Computed values

Compound	Space group	System	Method	Remark	Result
O interstitial near the amorphous HfO<sub>2</sub>/amorphous InGa<sub>3</sub>Zn<sub>2</sub>O<sub>8</sub> interface	-	0.4 Å into the amorphous InGa3Zn2O8 from interface 2, bonded to 1 Ga + 1 Hf + 1 O at charge 0, bonded to 1 Ga + 2 Hf + 1 Zn at charge -2	HSE06 hybrid DFT	one site in one model; a metastable level; this method missed its lab check	transition level above valence band of amorphous InGa3Zn2O8 (-1/-2) 1.59 eV; transition level below conduction band of amorphous InGa3Zn2O8 (-1/-2) 1.27 eV; transition level above valence band of amorphous HfO2 (-1/-2) 1.52 eV; transition level below conduction band of amorphous HfO2 (-1/-2) 4.04 eV
atomic H on AlCl-precovered (6.6 nm⁻²) Al/Co-terminated CoAl(110)	-	0.91 nm² cell	RPBE//rev-vdW-DF2	the same calculation in rev-vdW-DF2 missed its lab check on clean surfaces	formation energy (against H2(g)) -0.47 eV; change in adsorption energy from the clean surface (positive if weaker) 0.13 eV
β-Ga<sub>2</sub>O<sub>3</sub>	-	Mn-on-Ga substitution, charge -1, spin 5/2, on the Ga site with 6 O at a mean 2.00 Å, about Cs symmetry, nucleus: Ga with 6 O at 1.89 to 2.10 Å, 3.05 Å from the atom with the most spin, mean of 2 alike	r2SCAN on HSE06 geometries	-	quadrupole coupling eQVzz/h of ⁶⁹Ga -6.63 MHz; net spin on the atom (in its Voronoi cell) 0.003 electrons
zinc-blende InP	F-43m	interstitial Ca, in the lowest form on its migration path	DFT (PBEsol)	a rival form or path lies close; the same calculation in r2SCAN missed its lab check	relaxation volume (charge +2, Fermi level at the valence band top) 29.1 Å³; relaxation volume (charge +2, Fermi level at the conduction band bottom) 54.8 Å³
HfO<sub>2</sub>(-111) (monoclinic, hydroxylated, terminal OH 2.3/nm², bridging OH 2.3/nm²)	-	band of the bend of OH bonded to two Hf (the highest in wavenumber of 5 such; one mode per cell) at the reacting site after the step O-H* + TiCl4 → O-TiCl3* + HCl, 1.3 nm² cell	DFT (PBEsol)	such values missed their lab check in r2SCAN+rVV10; the product may have lower forms	harmonic wavenumber 1139 cm-1
amorphous HfO2 on amorphous SiO2	-	O atom (bonded to 1 H at 0.99 Å and 2 Hf at 2.19 Å; bonded to the added H; 6.0 Å into the amorphous HfO2 from the other interface) at interstitial H (charge +1; 5.8 Å into the amorphous HfO2 from the interface) in a stack	PBEsol ΔSCF on HSE06 geometries	atoms' shifts narrowly missed their lab check; one small model of the interface	core-level O 1s binding-energy shift (relative to the mean line inside the amorphous HfO2 without the defect) 0.94 eV; initial-state part of the O 1s shift (relative to the mean line inside the amorphous HfO2 without the defect) 0.46 eV; final-state (screening) part of the O 1s shift (relative to the mean line inside the amorphous HfO2 without the defect) 0.48 eV
rutile TiO2	P42/mnm	Ni on Ti's site, charge +1, spin 1/2, about C1 symmetry, nucleus: Ti with 6 O at 1.82 to 2.24 Å, 2.24 Å from the atom with the most spin	HSE06 hybrid DFT	not checked against measurements; this charge is never the stable one; the ground state is unsure	quadrupole coupling eQVzz/h of ⁴⁷Ti 23.8 MHz; field-gradient asymmetry η 0.87
α-cristobalite SiO2(101) with 4.9 single silanols per nm²	-	band of the O-H stretch of OH bonded to Si (mixed with the O-H stretch of weakly hydrogen-bonded OH bonded to Si; one mode per cell) at the reacting site after the step O-SiMe3* + AlMe3 → O-AlMe2* + SiMe4 (earlier: SiMe3(NMe2) binds at O-H and loses NMe2 as HNMe2), 1.6 nm² cell	r2SCAN+rVV10	the product may have lower forms	mean length of the stretching bonds 0.963 Å; Cartesian force constant between the bond's two atoms (along the bond) 48.8 eV/Å²; share of the named motion in the band 76 %